monoclinic HfO<sub>2</sub> [P2<sub>1</sub>/c], interstitial Ti, ground-state structure at each charge state q by DD-r2SCAN (remark: the supercell may bias an open shell's anisotropy; not checked against measurements) → dE_f/dε_∥ ((001) biaxial strain, tension positive, charge state +3, E<sub>F</sub> = E<sub>VBM</sub>) -117 meV/%, dE^f/dε under [100] uniaxial tension, charge state +3, E<sub>F</sub> = E<sub>V</sub> 67 meV/%
amorphous HfO2 on amorphous InGaZnO4, O vacancy with added 2 F (charge +2; 0.9 Å into the amorphous HfO2 from the interface; nearest its centre are O at 0.8 Å, Hf at 1.8 Å and F at 1.9 Å) in a stack by PBEsol on HSE06 geometries (remark: atoms' shifts narrowly missed their lab check; one small model of the interface; includes a wider rearrangement of the stack; atoms move off their sites) → defect-induced initial-state Hf 4f core-level shift for one atom 3.1 Å from the defect center 0.30 eV, defect-induced initial-state O 1s core-level shift for one atom 3.5 Å from the defect center -0.19 eV, defect-induced initial-state O 1s core-level shift for one atom 3.6 Å from the defect center 0.74 eV, defect-induced initial-state O 1s core-level shift for one atom 3.7 Å from the defect center 0.13 eV, defect-induced initial-state Hf 4f core-level shift for one atom 3.8 Å from the defect center -0.03 eV, defect-induced O 1s core-level binding energy shift (initial-state approximation, single atom at 4.0 Å from the defect centre, lower-valued of 2 groups there) -0.45 eV